1. W(CO)<sub>6</sub> adsorbed on Ru(0001) precovered with 1 ML H in fcc hollows, coverage 0.99 per nm², intact: r2SCAN+rVV10 shortest nonbonded distance from adsorbate O to surface Ru 3.51 Å